Computed values

With RPBE ΔSCF on r²SCAN+rVV10 geometries, we obtain for a C atom (bonded to 3 H and O) of intact adsorbed MeOH on Ru(0001) surface with a 1/4 ML p(2×2) oxygen adlayer in hcp hollow sites (areal coverage of 0.99 per square nanometer) a binding energy of the C 1s photoemission line (zero at the Fermi level, calibrated using one measured line) of 286.31 eV.
Calculations on a substitutional Al impurity paired with a substitutional C impurity (Al$_\text{Si}$–C$_\text{Si}$) in Si (charge -1, atom: C with 3 Si at 1.97 Å and 1 Al at 2.09 Å, part of the defect) with PBEsol ΔSCF on r²SCAN geometries (remark: such values missed their lab check; one k-point can split like atoms by about 0.3 eV) yield a ΔE$_B$(C 1s) relative to C_Si (q = 0) of -0.84 eV.
With LAK on r²SCAN geometries, we obtain for an O atom (bonded to 1 In and 2 Zn at 1.86 to 2.12 Å) in low-density amorphous structure of InGaZnO$_4$ at 4.75 grams per cubic centimetre (defect-free, melt-quenched sample 1) (remark: such values missed their lab check; a learned potential made the glass) a ¹⁷O quadrupolar coupling constant C_Q of 5.49 MHz.
Calculations on an O vacancy near the monoclinic-HfO$_2$(001)/amorphous-SiO$_2$ interface (3.5 Å into the monoclinic HfO$_2$ layer from interface 2, 3-fold coordinated by Hf) with HSE06 (remark: one site in one model; a nearby site is lower; a lower state of another sort isn't counted; this method missed its lab check) yield a U_eff (q = 0) of 1.32 eV.
With PBEsol, we obtain for the band of the C-C stretch of CH3 bonded to C (mixed with the rock of CH3 bonded to C; bend of CH bonded to two C and Ru; one mode per cell) at the reacting site after the step O-H* + Ru(EtCp)(dmpd) → O-Ru(EtCp)* + Hdmpd (dmpd = 2,4-dimethylpentadienyl) on α-cristobalite SiO$_2$(101) surface with 4.9 single silanol groups per nm² (1.6 nm² surface cell) (remark: not checked against measurements; the product may have lower forms) an infrared band strength per cell for out-of-plane polarisation of 0.7 km/mol.
Calculations on a C atom (bonded to O and Co, and to 3 Mo of the surface; one of 2 alike) of intact adsorbed CoCp(CO)2 on Mo(110) slab with a p(2×1) array of O adatoms in threefold-coordinated hollows (½ monolayer) (areal coverage of 0.89 per square nanometer) with r²SCAN ΔSCF on r²SCAN+rVV10 geometries (remark: its lab check passed, but had no case like this) yield a binding energy of the C 1s photoemission line (zero at the Fermi level, calibrated using one measured line) of 284.82 eV.
Calculations on bis(tert-butylimido)bis(dimethylamido)molybdenum adsorbed on a full inhibitor layer of aniline (bound by aniline + OH* → C6H6N* + H2O; 4.5 per nm²), less one molecule per cell, on amorphous Al$_2$O$_3$ with 7.2 OH/nm² (surface cell area 1.11 nm²) with ωB97M-V//r²SCAN+rVV10 (remark: not checked against measurements; crowded by its periodic images; one patch of a glass that a learned potential made; the slab has a lower form) yield a molecular adsorption energy (negative if bound) of -0.97 eV.
Calculations on benzotriazole adsorbed on amorphous HfO$_2$ with 6.7 OH/nm² (surface cell area 1.19 nm²) with HSE06-D3(BJ)//r²SCAN+rVV10 (remark: not checked against measurements; one patch of a glass that a learned potential made) yield a molecular adsorption energy (negative if bound) of -1.71 eV.
With PBE0-D3(BJ)//ωB97X-D3(BJ), we obtain for the gas-phase dissociative ionization e⁻ + C6H5F → C6H4F⁺ (SMILES Fc1[c]cccc1) + H + 2 e⁻ (parent molecule: fluorobenzene) a thermochemical threshold E$_{th}$(0 K) of 13.76 eV.